Simulation summary

1. AgCuAsO4 (space group I-4): DFT (r2SCAN) highest spin moment of any atom 0.660 Bohr magnetons
2. ordered Sn0.25Si0.75 (space group P3m1): DFT (PBEsol) V/N 23.3 A^3/atom
3. AlZr2Ti (space group P4/mmm): TPSS density of electronic states g(E) within roughly 0.2 eV on either side of the Fermi level 1.091 states/eV per atom, mean magnitude of the group velocity on the Fermi surface 3.189 10⁵ m/s
4. ZrTiAg (space group I4mm), -2% uniaxial strain along [100]: hybrid DFT (HSE06) density of electronic states g(E) within roughly 0.2 eV on either side of the Fermi level 0.383 states/eV per atom, mean magnitude of the group velocity on the Fermi surface 4.974 10⁵ m/s, strain-induced change in total energy 2.985 meV per atom, uniaxial stress (tension positive) -2.583 GPa
5. In2Al5As6Sb (space group R3m), -2.25% biaxial strain in the (0001) plane: DFT (PBEsol) V/N 24.3 A^3/atom
6. Hg3STe2 (space group C2): DFT (PBEsol) ΔH_f -0.12 eV per atom
7. HfTi4S3Se7 (space group P3m1): rVV10 bulk modulus B_0 37 GPa
8. Ni2CuAl (space group I4/mmm): DFT (PBEsol) Debye temperature (elastic) 480.4 K
9. SrInClBr2 (space group P2_1/m): DFT (PBEsol) V/N 32.4 A^3/atom
10. TlHF2 (space group R-3m), +1% uniaxial strain along [0001], other dimensions held: DFT (r2SCAN) (remark: doubtful: two programs disagree under PBEsol) low-frequency dielectric constant 27.3
11. ordered In0.5Ga0.5As0.25P0.75 (space group Pmm2): PBEsol0 V/N 22.9 A^3/atom
12. Ir3Cu (space group P4/mmm): SevenNet-0 (machine-learned potential) (remark: without LO-TO splitting) ω_max(Γ) 174 cm⁻¹